Simulation summary

CrVO(PO4) (C2/c) was studied in HSE06 hybrid DFT, where its theoretical least direct gap equals 2.04 eV.